First-principles data

DFT (r2SCAN) gives Pd8Bi2As in P4/mmm a computed band gap E_g of 0.0 eV.

hybrid DFT (HSE06) gives TlNpSe2Cl in P21/m a computed band gap E_g of 1.8 eV.

r2SCAN+rVV10 predicts that C5H10Br2O2 in P21/c, No. 14 has a computed band gap E_g of 5.2 eV.

hybrid DFT (HSE06) gives Tl3Ca2Cl7 in Cmmm, No. 65 a computed band gap E_g of 4.3 eV.

DFT (r2SCAN) predicts that CaPd2SnSb in P4/nmm, No. 129 has a computed band gap E_g of 0.0 eV.

hybrid DFT (HSE06) gives Ba3Al2O5Cl2 in I213, No. 199 a computed band gap E_g of 5.9 eV.

r2SCAN+rVV10 gives K3Ho2TmSe6 in C2/m, No. 12 (remark: 4f levels left out) a computed band gap E_g of 2.3 eV.

DFT (r2SCAN) gives Ti4C2AsP in P-6m2, No. 187 a computed band gap E_g of 0.0 eV.

hybrid DFT (HSE06) predicts that tellurium in C2/m, No. 12 has a computed band gap E_g of 0.0 eV. In the lab, Te (phase not stated) shows a band gap of 0.32 eV (linear extrapolation to 0 K, conductivity and Hall effect).

DFT (r2SCAN) predicts that ZrNi4Ge2 in P42/mnm has a computed band gap E_g of 0.0 eV.

hybrid DFT (HSE06) predicts that Ba2La2MnW2O12 in R-3m has a computed band gap E_g of 2.5 eV.

hybrid DFT (HSE06) gives Ac2NpPuN6 in P21/c a computed band gap E_g of 1.9 eV.

hybrid DFT (HSE06) gives Y2SiS in I41/amd, No. 141 a computed band gap E_g of 0.0 eV.

DFT (r2SCAN) gives La2Ni4P3 in I-4m2, No. 119 a computed band gap E_g of 0.0 eV.

hybrid DFT (HSE06) gives TlPr(SeO3)2 in C2/c, No. 15 (remark: 4f levels left out) a computed band gap E_g of 4.8 eV.

hybrid DFT (HSE06) predicts that CsLi2SbS4 in I-42m, No. 121 has a computed band gap E_g of 3.3 eV.

hybrid DFT (HSE06) gives Na6MgBr6Cl2 in Fm-3m, No. 225 a computed band gap E_g of 5.8 eV.

hybrid DFT (HSE06) predicts that RbFe2Se3 in Cmcm, No. 63 has a computed band gap E_g of 2.0 eV.

DFT (r2SCAN) gives NaPt5Ge2 in Immm, No. 71 a computed band gap E_g of 0.0 eV.

hybrid DFT (HSE06) gives Li2PbMgO4 in I-4m2, No. 119 a computed band gap E_g of 2.5 eV.

hybrid DFT (HSE06) gives Tl4SnSe3 in I4/mcm, No. 140 a computed band gap E_g of 0.0 eV.

hybrid DFT (HSE06) predicts that Cr2Fe3Ge2 in R3m, No. 160 has a computed band gap E_g of 0.0 eV.

hybrid DFT (HSE06) gives RbCu2ZrCl8 in P-1, No. 2 a computed band gap E_g of 1.1 eV.

DFT (r2SCAN) predicts that Cu6Al in R-3, No. 148 has a computed band gap E_g of 0.0 eV.

hybrid DFT (HSE06) gives KBeVSe3 in Cmcm, No. 63 a computed band gap E_g of 1.2 eV.

hybrid DFT (HSE06) predicts that Ni8Ge2Si in C2/m has a computed band gap E_g of 0.0 eV.

hybrid DFT (HSE06) gives TlYMnSe3 in Cmcm a computed band gap E_g of 2.4 eV.

hybrid DFT (HSE06) gives uranyl tellurite in Pbcm, No. 57 a computed band gap E_g of 4.0 eV.

DFT (r2SCAN) predicts that Ra2Y(BO3)2Cl in P21/m has a computed band gap E_g of 4.5 eV.

r2SCAN+U gives KCoTeO6 in P312, No. 149 a computed band gap E_g of 1.0 eV.

r2SCAN+U predicts that SmIG (Sm3Fe5O12) (remark: 4f levels left out) has a computed band gap E_g of 2.2 eV.

hybrid DFT (HSE06) predicts that FrRb2Sb in Fm-3m, No. 225 has a computed band gap E_g of 1.2 eV.